r2SCAN predicts that hexagonal Cu₅Si (P6̄2m, #189) has a unit cell dimension a of 4.404 Å and a lattice constant c of 4.113 Å.

r2SCAN gives hexagonal Ru₂IrCo (P6̄m2, #187) a DOS within ~0.4 eV of E_F of 1.003 states/eV per atom, a DOS spin polarization near E_F of 1.78 % and a largest local magnetic moment (spin contribution) of 1.744 μB.